Simulation summary

## gas-phase reaction Sc(OMe)3 + H2O → Sc(OH)(OMe)2 + MeOH
transition-state theory on CCSD(T)//PBE0-D3(BJ) results
remark: not checked against measurements; the saddle lies below the separated products; the reactants first form a complex; the barrier from the reactants' complex may be much higher; at the collision or kT/h limit
log10 of the pseudo-first-order rate coefficient (s⁻¹) at 400 °C under 100 Pa of the co-reactant: 6.9

## a-Si3N4 with 4.3 NH2/nm² and 4.3 NH/nm², reaction N-H* + Ru(EtCp)2 → N-Ru(EtCp)* + EtCpH (Ru(EtCp)2 = bis(ethylcyclopentadienyl)ruthenium) at a full inhibitor layer of dichlorodimethylsilane (bound by SiMe2Cl2 + H* → SiC2H6Cl* + HCl; 2.6 per nm²), less one molecule per cell,, surface cell area 1.16 nm², p = 10 Pa
transition-state theory on HSE06-D3(BJ)//r2SCAN+rVV10 results
remark: not checked against measurements; its edge-sharing tetrahedra may be unusually reactive; one patch of a glass that a learned potential made; the slab has a lower form; with estimated vibrations
common logarithm of the net per-site reaction rate in s⁻¹ at 150 °C, competition from other reactions ignored: -24.8
common logarithm of the net per-site reaction rate in s⁻¹ at 250 °C, competition from other reactions ignored: -20.3
common logarithm of the net per-site reaction rate in s⁻¹ at 350 °C, competition from other reactions ignored: -17.3